[optB88-vdW//rev-vdW-DF2] reaction chd* → cyclo[CH2CHCHCHCHCH]* + H* on Ru(0001) precovered with 1.3 dmpd per nm², 1.59 nm² cell, chd: 1,3-cyclohexadiene, dmpd: 2,4-dimethylpentadienyl (remark: the same calculation in rev-vdW-DF2 missed its lab check on clean surfaces' barriers; any barrier to entering the layer is left out): ETS relative to the gas-phase reactant = -1.81 eV
[HSE06] S_Si–H complex near the interface of HfO2/SiO2 on Si0.75Ge0.25(001) strained to Si, Si0.75Ge0.25 side, 2.5 Å from interface 1, i.e. the upper (001) face of Si0.75Ge0.25 meeting SiO2 (remark: one site in one model): net magnetic moment (spin only) in charge state -1 = 0.00 Bohr magnetons
[r2SCAN ΔSCF on r2SCAN+rVV10 geometries] low-cristobalite SiO2 (101) facet carrying trimethylsilyloxy groups at 2.4/nm² and OH at 2.4/nm², C atom (in a molecule with no bond to the surface; bonded to N and 2 C; C-N 1.37 Å, C-C 1.40 to 1.41 Å) of intact adsorbed benzotriazole, surface coverage 0.61 nm⁻² (remark: its lab check passed, but had no case like this; one of several forms of this termination): binding energy Eb of the carbon 1s level with respect to the vacuum level of the surface without adsorbates (calibrated to one measured line) = 290.52 eV
[ωB97M-V/SMD//B3LYP-D4 with 12 explicit outer waters and a learned potential's vibrations] aqueous conversion of [Cu(C6H15NO3)(H2O)]²⁺ (trigonal bipyramidal, doublet, ligand bound by 3 alcohol OH and 1 amine N, protonated at coordinated alcohol O ×3) to [Cu(C6H15NO3)(H2O)2]²⁺ (octahedral, doublet, ligand bound by 3 alcohol OH and 1 amine N, protonated at coordinated alcohol O ×3), balanced by liquid water; ligand, in any protonation state: triethanolamine (remark: not checked against measurements; unsure by about 10 kJ/mol): standard free energy change ΔG° at 25 °C = 1.0 kJ/mol
[r2SCAN with a full core hole] amorphous indium gallium zinc oxide with an atomic ratio of In:Ga:Zn = 1:3:2, O atom (neighbours Zn at 1.93 Å (which has 5 O), Ga at 1.94 Å (3 O), Zn at 2.10 Å (4 O), Zn at 2.10 Å (4 O); 3.27 Å from the defect) at an O vacancy (charge 0; the missing O was bonded to 2 Ga and 2 Zn; nearest metals Zn at 1.5 Å, Ga at 1.5 Å, Zn at 2.3 Å, Ga at 2.3 Å and Ga at 3.5 Å), convolved with a 1 eV broadening function, energies calibrated on the observed peak of ZnO (remark: such values missed their lab check; a learned potential made the glass): leading-edge position of the O K-edge XAS at σ_abs = 0.25 Mb = 532.13 eV, spectral centroid Ec of the oxygen K-edge absorption in the range 528 to 548 eV = 538.63 eV, energy of the 1st of 2 peaks in the oxygen K-edge X-ray absorption spectrum = 535.0 eV, E_peak (O K-edge XAS, 2nd of 2 peaks) = 544.2 eV
[rev-vdW-DF2] splitting of surface-bound N2H4 into 2 surface-bound NH2 fragments on the (111) face of iridium already carrying 7.8 CO per square nanometer, cell cross-section 1.03 nm^2 (remark: this method missed its lab check on clean surfaces' barriers; the layer rearranges into a higher form than its reference, and a lower one may exist; the saddle is mainly another motion than the bond's breaking): ETS − EIS, with the adsorbed reactant as initial state = 0.72 eV, activation energy of the reverse reaction from the separately adsorbed products = 1.41 eV, ΔΔE_TS (covered − clean, each vs. gas phase) = 0.72 eV
[rev-vdW-DF2 on r2SCAN+rVV10 geometries] a-In2O3, reaction In-O + NH3 → In-NH2 + H-O of one molecule with one In-O bond, a single bond of length 2.1 Å selected for low TS energy, target In bound to 5 O, departing O bound to 4 In at 109°, 122° and 123° from the bond (remark: not checked against measurements; a learned potential made the glass; other bonds change too; the search is unsure in glasses with a metal; includes a lasting rearrangement of the glass): E(pre-reaction complex) − E(empty glass) − E(free molecule) = 1.01 eV
[r2SCAN] amorphous indium gallium zinc oxide with an atomic ratio of In:Ga:Zn = 3:1:1, O atom (bonded to 3 In and 1 Zn; to 3 In without the defect; 3.33 Å from the defect) at an O vacancy (charge 0; the missing O was bonded to 3 In and 1 Zn; nearest metals In at 1.8 Å, In at 2.1 Å, Zn at 2.4 Å, In at 2.4 Å and Ga at 2.9 Å) (remark: such values missed their lab check; a learned potential made the glass): ¹⁷O C_Q = 2.66 MHz, quadrupolar asymmetry = 0.84
[optB88-vdW//rev-vdW-DF2] HCOOH(ads) on C6H6-precovered Mo(110) with a C6H6 areal density of 1.7 × 10^14 cm⁻², cell cross-section 1.75 nm^2 (remark: the same calculation in rev-vdW-DF2 missed its lab check on clean surfaces; the clean surface's cell may differ in width): adsorption energy difference from the bare surface (positive if weaker) = 0.00 eV
[r2SCAN] ordered Hf0.5Zr0.5O2 (Pc), Ti_Hf–Al_Zr center, ordered phase of the alloy, minimum-energy defect configuration at each q (remark: the pair may not be bound; the supercell may bias an open shell's anisotropy; not checked against measurements): lowest of the three principal elastic dipole components, charge -3, Fermi level pinned to the VBM (positive = lattice dilation) = -3.2 eV, middle eigenvalue of the elastic dipole tensor, charge state -3, EF at the valence band maximum (positive for lattice expansion) = 1.2 eV, largest principal value of the elastic dipole tensor in charge state -3 with the Fermi level at the VBM (positive for lattice expansion) = 10.9 eV
[r2SCAN] zirconium nitride ZrN (Fm-3m), under [221] uniaxial tensile stress: true tensile stress at 15% strain = 41.3 GPa, true tensile stress at 17.5% strain = 44.3 GPa, true tensile stress at 20% strain = 46.4 GPa, true tensile stress at 22.5% strain = 47.8 GPa, true tensile stress at 25% strain = 48.5 GPa, true tensile stress at 27.5% strain = 48.9 GPa
[DD-PBE0] H interstitial in an amorphous In-Y mixed oxide (In:Y = 5:1 by moles of metal), sample size 12 (sites that can act as electron traps), Fermi level at EC (remark: a learned potential made the glass; not checked against measurements): share of sites most stable in charge state +1 = 100 %
[HSE06 on r2SCAN geometries] low-density non-crystalline InGaZnO4 (mass density 4.75 g/cm³), In atom (bonded to 5 O; 3.94 Å from the defect) at interstitial H (charge -1; as a hydroxyl; nearest metals In at 2.5 Å, Zn at 2.7 Å, Zn at 2.7 Å, In at 3.6 Å and Ga at 3.6 Å) (remark: such values missed their lab check, which had only other elements; a learned potential made the glass; metals trap two of the electrons, and in HSE06 such forms are almost never as stable as charge +1): C_Q(¹¹⁵In) = 102 MHz
[optB88-vdW//rev-vdW-DF2] NH3 adsorbed on Sc/Si-terminated ScSi(010) (axes c < a < b) (remark: the same calculation in rev-vdW-DF2 missed its lab check): adsorbate binding energy (negative = attractive) = -1.05 eV
[PBEsol] wurtzite ZnS doped with 25% Cd on the cation sites, zero pressure, single Zn36Cd12S48 SQS realization, lowest switching path found with all atoms free to move independently, 48 f.u. (remark: not checked against measurements): switching barrier Eb = 74.6 meV per formula unit
[DD-RSH-CAM] lead zirconium titanium oxide Pb2ZrTiO6 (R3m), Ir_Ti defect (remark: spin-orbit coupling matters here, and is left out; less sure for a partly filled d or f shell): (1−/5−) level relative to the valence band maximum = 3.37 eV, (1−/5−) level's depth below the conduction band minimum = 1.04 eV
[PBEsol ΔSCF on r2SCAN geometries] monoclinic ZrO2(010) between TiN(001) electrodes with 5.5 more O per nm², added B atom (bonded to 2 O at 1.35 Å and 1 N at 1.44 Å; 1.2 Å outside the electrode's outer plane) at interstitial B (1.2 Å outside the electrode's outer plane) in a stack (remark: atoms' shifts narrowly missed their lab check; one small model of the interface; includes a wider rearrangement of the stack; the oxide's binding energies are probably too high): B 1s XPS peak position in binding energy (EF = 0, calibrated to one measured peak) = 191.54 eV
[r2SCAN+rVV10] Mg in place of Hf at the 180° domain wall on (100) in polar orthorhombic (Pca21) HfO2, with the tetragonal pattern kept and the polar layers in register, charge -2, defect at (0, 0, 0) of the non-polar parent's cell, one defect per 51 Å² of wall: shortest bond distance around Mg at the energetically preferred domain-wall site = 2.06 Å, Mg Bader charge at the energetically favoured wall site = 1.78 e, shortest bond length of Mg in the energetically favored domain = 2.04 Å, net atomic charge of Mg from Bader analysis, preferred domain = 1.78 e
[RPBE//r2SCAN+rVV10] clean InAs(110), neutral Bi atom on As's site, 1.57 nm² cell (remark: r2SCAN+rVV10 missed its lab check): segregation energy from the sixth atomic layer to the top atomic layer, negative if favourable = -0.71 eV, segregation energy, 6th atomic layer → 2nd atomic layer (negative = favourable) = -0.10 eV, E_seg(6→3), negative = favourable = -0.13 eV, ΔE_seg (L6 → L4), <0 favourable = -0.01 eV
[HISS] •In≡P2O dangling bond with an added Cl, near the Al2O3/InP(001) interface with In termination, 0.3 Å from interface 2 on the InP side, bottom cation-terminated InP(001) surface in contact with Al2O3 (remark: one site in one model; the defect moves or rebonds away from this site; the site was built around H, so may be tight; a lower structure may be missing; the passivant also bonds to other atoms; not checked against measurements): Cl BE w.r.t. isolated atom (Fermi level at InP VB maximum, positive = bound) = 1.90 eV, chlorine binding energy referenced to the isolated atom (Fermi energy at the center of the InP bandgap, positive if favorable) = 2.75 eV, binding energy relative to an isolated Cl atom with the Fermi level at the conduction band minimum of InP (positive = bound) = 3.60 eV
[HSE06 on r2SCAN geometries] BN, B primary knock-on atom (PKA), hexagonal BN structure, atom with 3 N neighbours, 192 atoms at 0 K, lattice from r2SCAN+rVV10, recoil direction [-1 0.31 0.69 0.57] (47° from a bond), passing 0.8 Å from the N atom 4.0 Å along the path, one run with a 42.8 eV recoil (remark: not checked against measurements): maximum potential energy along the trajectory relative to the perfect crystal = 36.24 eV
[HSE06] monoclinic ZrO2, V_O–La_Zr center, charge 0, spin 1/2, on the O site with 3 Zr at a mean 2.09 Å, about C1 symmetry, nucleus: O with 4 Zr at 2.09 to 2.28 Å, 2.09 Å from the atom with the most spin: ¹⁷O A_iso = -6.64 MHz, axial component of the ¹⁷O hyperfine tensor, (A∥ − A_iso)/2 = -1.48 MHz, ¹⁷O nuclear quadrupole coupling e²Qq/h = -0.78 MHz, η_EFG = 0.80, N↑ − N↓ in the atom's Voronoi cell = 0.010 electrons, s-orbital spin population in the atom's PAW sphere = 0.001 electrons
[LC-ωPBE-D3(BJ)/SMD//B3LYP-D4] Si-Si bond-breaking attack of NH2O⁻(aq) on the Si(SiH3)2F-SiH3 cluster model of silicon, 1 M etchant, 3 more waters treated explicitly, associative channel (remark: this method missed its lab check; the change with temperature is unreliable; rough, as its top isn't a saddle): per-bond log10 TST rate (rate in s⁻¹) for 1 M etchant at T = 80 °C = -0.1
[LAK on r2SCAN geometries] a-InZnO (In:Zn = 2:1), In atom (bonded to 5 O at 2.05 to 2.25 Å), non-defective cell, melt-quench realization 7 (remark: such values missed their lab check, which had only other elements; a learned potential made the glass): C_Q(¹¹⁵In) = -195 MHz
[TASK] near-interfacial interstitial C in a stack of nitrided SiO2 on the polar faces of 4H-SiC, 0.6 Å into the amorphous SiO2 from interface 2, the C face, (000-1), of 4H-SiC against nitrided SiO2, bonded to 1 N + 1 O + 1 Si at charge +2, bonded to 1 N + 1 O + 2 Si at charge -2 (remark: one site in one model; one charge is only metastable; includes a wider rearrangement of the stack; the same calculation in HSE06 missed its lab check): ε(+2/0) − E_VBM, 4H-SiC = -0.58 eV, ε(-1/-2) − E_VBM, 4H-SiC = 3.33 eV
[r2SCAN] O interstitial in an amorphous In-Ga mixed oxide (In:Ga = 2:1 by moles of metal), charge -2, as an oxide ion, with O bonded to Ga at 1.95 Å, In at 2.17 Å, In at 2.48 Å, In at 2.51 Å (remark: a learned potential made the glass): highest harmonic wavenumber of the defect with the host atoms frozen = 509 cm^-1, Bader effective charge of that O = -1.30 e
[ωB97M-V//ωB97X-D3(BJ)] gas-phase protolysis MoO2(acac)2 + N2H4 → MoO2(NH2NH)(acac) + Hacac, Hacac: acetylacetone (enol), acac: acetylacetonate: Eckart transmission coefficient for the highest-energy transition state at 100 °C = 1, Eckart transmission coefficient for the highest-energy transition state at 200 °C = 1, Eckart transmission coefficient for the highest-energy transition state at 300 °C = 1, Eckart transmission coefficient for the highest-energy transition state at 400 °C = 1
[RPBE at r2SCAN's lattice] α-quartz GeO2 (P3_121), H_i–N_O center, charge 0, C1 symmetry, local vibrational mode: the 3rd highest of 3, a bend or wag of H across its bond to N, in a phonon gap (remark: its lab check passed, but had no case like this): ν_harm = 698 cm^-1
[r2SCAN+rVV10] clean strained Si(001)-(2×1), ε∥ = −1.5%, reaction Ga (adatom) + Si (top layer) → Ga (top layer) + Si (adatom) (an adatom's exchange into the top layer), periodic surface cell, 2.29 nm² (remark: not checked against measurements): reaction energy = 0.59 eV
[PBEsol ΔSCF on r2SCAN+rVV10 geometries] amorphous HfO2 with a surface fluorine density of 6.7 nm⁻², C atom (bonded to H and 3 F) of intact adsorbed CHF3, surface coverage 0.84 nm⁻² (remark: its lab check passed, but had no case like this; one small patch, and a learned potential made the glass; the surface is metastable, as it has a lower form; less sure, as electrons probably drifted into a level that the hole pulls down): binding energy Eb of the carbon 1s level with respect to the vacuum level of the surface without adsorbates (calibrated to one measured line) = 298.19 eV
[transition-state theory on rev-vdW-DF2//r2SCAN+rVV10] amorphous Ta2O5 with a surface OH concentration of 4.7 per nm², reaction O-AlMe(OiPr)* + H2O → O-Al(OH)(OiPr)* + CH4 (co-reactant's ligand exchange; following O-H* + AlMe2(OiPr) → O-AlMe(OiPr)* + CH4; the grafted Al is bonded to one O and one OH of the surface), periodic surface cell, 1.27 nm² (remark: r2SCAN+rVV10 missed its lab check on barriers; one patch of a glass that a learned potential made): log10 of the number of barrier crossings per second per free site from the gas at 1 Torr, 100 °C = -1.2, log10 of the number of barrier crossings per second per free site from the gas at 1 Torr, 200 °C = -0.5, log10 of the number of barrier crossings per second per free site from the gas at 1 Torr, 300 °C = -0.1, log10 of the number of barrier crossings per second per free site from the gas at 1 Torr, 400 °C = 0.2, log10 of the rate constant in s⁻¹ from the adsorbed state at 100 °C = 1.1, log10 of the rate constant in s⁻¹ from the adsorbed state at 200 °C = 3.5
[rev-vdW-DF2] AlI3* → AlI2* + I* on Al/Sc-terminated Al3Sc(111) with 3.0 Cp/nm² preadsorbed, cell cross-section 2.03 nm^2 (remark: this method missed its lab check on clean surfaces' barriers; may include a further rebuilding of the surface; any barrier to entering the layer is left out): ETS relative to the gas-phase reactant = -0.61 eV